Computed values

formula	case	theory	remark	log10 of the reaction rate per free site (s⁻¹) from the gas phase at 1 Torr and 100 °C	log10 of the reaction rate per free site (s⁻¹) from the gas phase at 1 Torr and 200 °C	log10 of the reaction rate per free site (s⁻¹) from the gas phase at 1 Torr and 300 °C	log10 of the reaction rate per free site (s⁻¹) from the gas phase at 1 Torr and 400 °C	log10(k/s⁻¹) from the adsorbed state at 100 °C	log10(k/s⁻¹) from the adsorbed state at 200 °C
monolayer h-BN	reaction HfCl4 → HfCl3* + Cl* (dissociative adsorption), 1.35 nm² surface cell	transition-state theory on HSE06-D3(BJ)//r²SCAN+rVV10	r2SCAN+rVV10 missed its lab check on barriers; the saddle may be that of another motion	-30.8	-24.3	-20.0	-17.0	-25.5	-17.8